H-Si(100) surface (2×1, 1 H on each dimer atom), etch step (*Si)2(*SiH)SiF + HF(g) → (*Si)2SiF2 + *SiH2 (HF breaking the Si-Si dimer bond; doped with P; P in place of a subsurface Si, two bonds from the site), 1.18 nm² surface cell
functional: HSE06-D3(BJ)//r2SCAN+rVV10
remark: not checked against measurements; a state is metallic, and so sensitive to the k-mesh; its electronic state is in doubt
reactant adsorption energy (negative if bound): -0.33 eV

amorphous SiO2 with 4.1 OH per nm², etch step (*O)2SiF(OH) + HCl(g) → (*O)SiClF(OH) + *OH (HCl breaking the Si-O back bond), at a site where one Si atom starts bonded to F at 1.59, O at 1.59, O at 1.61, O at 1.63 Å, 1.45 nm² cell
functional: rev-vdW-DF2//r2SCAN+rVV10
remark: not checked against measurements; one patch of a glass that a learned potential made; one site of one small amorphous model; the reference surface relaxed to a lower form; the surface is metastable, as it has a lower form
adsorption energy before reaction (negative if bound): -0.47 eV
reaction energy relative to the separated reactants: 0.39 eV
ΔE_rxn (separated reactants → product, most favourable site found): -0.16 eV

β-Si3N4(0001) surface with 6.0 NH2/nm² and 6.0 NH/nm², reaction N-H* + SiH2I2 → N-SiHI2* + H2 (first ligand exchange), 1.50 nm² supercell
functional: rev-vdW-DF2//r2SCAN+rVV10
remark: not checked against measurements
reactant adsorption energy (negative if bound): -0.61 eV
energy of the separated products relative to the separated reactants: -1.02 eV
ΔE (separated reactants → adsorbed products, before desorption): -1.09 eV
desorption energy E_des of the gaseous product: 0.06 eV

H-Ge(100) surface (2×1, 1 H on each dimer atom), etch step (*Ge)2(*GeH)GeH + NH3(g) → (*Ge)(*GeH)GeH(NH2) + *GeH (NH3 breaking the Ge-Ge back bond), 1.28 nm² surface cell
functional: RPBE//r2SCAN+rVV10
remark: not checked against measurements
reactant adsorption energy (negative if bound): 0.13 eV
product energy relative to the separated reactants: 1.36 eV